DFT results

triclinic C18H4Cl4N4S4 (space group P-1, #2)
functional: r2SCAN+rVV10 shifted to the HSE06 gap
refractive index at 589 nm for light polarized at 26° to b: 1.68
real part of the refractive index at 589 nm with the electric field 27° off the a axis: 2.15
index of refraction at 589 nm for light polarized 19° from the c-axis: 5.37

Fr4US5 (space group I4)
functional: r2SCAN+rVV10 shifted to the HSE06 gap
n(E ⊥ c) at 589 nm: 2.35
refractive index along the c axis at 589 nm: 2.17